Computed values

Formula, Case, Method, Remark, Result
bare Ru(0001) surface, "reaction RuO4 → RuO3* + O* at a full inhibitor layer of acetic acid (bound by AcOH → C2H3O2* + ½ H2; 7.6 per nm²), simulation cell cross-section 1.57 nm²", optB88-vdW//r2SCAN+rVV10, "not checked against measurements; from a constrained structure, not a true saddle; the inhibitors move aside, over an unknown barrier; the top may be a constrained point on the way into the layer", "apparent activation energy relative to the separated reactants 0.10 eV; ΔE‡ shift of the TS level by the inhibitor (inhibited − uninhibited, best site on each) 4.66 eV"
amorphous HfO2 with 6.7 OH/nm², "reaction O-H* + HfCl4 → O-HfCl3* + HCl at a full inhibitor layer of 1,2,4-triazole (bound by triazole + OH* → C2H2N3* + H2O; 4.2 per nm²), less one molecule per cell,, simulation cell cross-section 1.19 nm²", optB88-vdW//r2SCAN+rVV10, not checked against measurements; an unconfirmed saddle; one patch of a glass that a learned potential made, "apparent activation energy relative to the separated reactants -0.27 eV; barrier height measured from the adsorbed state 1.15 eV; ΔE‡ shift of the TS level by the inhibitor (inhibited − uninhibited, best site on each) 1.22 eV"
bare Cu(111), "reaction Rh(acac)3 → Rh(acac)2* + acac* (Rh(acac)3 = tris(acetylacetonato)rhodium), 1.48 nm² cell", rev-vdW-DF2//r2SCAN+rVV10, r2SCAN+rVV10 missed its lab check on barriers, apparent activation energy relative to the separated reactants 0.50 eV
bare W(110) surface, "reaction MoOCl4 → MoOCl3* + Cl* at a full inhibitor layer of butanethiol (bound by BuSH → C4H9S* + ½ H2; 6.1 per nm²), simulation cell cross-section 1.48 nm²", r2SCAN+rVV10, "not checked against measurements; the inhibitors move aside, over an unknown barrier; the top may be a constrained point on the way into the layer", apparent activation energy relative to the separated reactants 0.46 eV
clean TiN (100) facet, "reaction Ru(tmm)(CO)3 → Ru(tmm)(CO)2* + CO* (Ru(tmm)(CO)3 = tricarbonyl(trimethylenemethane)ruthenium) at a full inhibitor layer of phenylphosphonic acid (bound by PhPO3H2 → PC6H6O3* + ½ H2; 4.5 per nm²), simulation cell cross-section 1.78 nm²", rev-vdW-DF2//r2SCAN+rVV10, "not checked against measurements; from a constrained structure, not a true saddle", "apparent activation energy relative to the separated reactants 4.28 eV; ΔE‡ shift of the TS level by the inhibitor (inhibited − uninhibited, best site on each) 4.58 eV"